formula; space group; case; theory; result
Al6P5N; P31m; biaxial ε_∥ = +2.4%, (0001) plane; GGA-PBEsol; "lowest optical phonon at the zone centre (negative if imaginary) 112.4 cm⁻¹; mean electronic relative permittivity 8.573; long-wavelength refractive index (mean over directions) 2.928"
wurtzite LiCl; -; +3% [0001]/[11-20] shear strain; LDA; lowest optical phonon at the zone centre (negative if imaginary) 77.89 cm⁻¹